When tetragonal Sn2CGe (P-4m2, No. 115) is calculated with PBEsol, the density of states within about 0.4 eV of the Fermi level is 0.226 states/eV per atom.

We ran PBE on Mg4Cd2P2ICl5 (I4/mmm) and found that its volume is 23.0 Å³ per atom.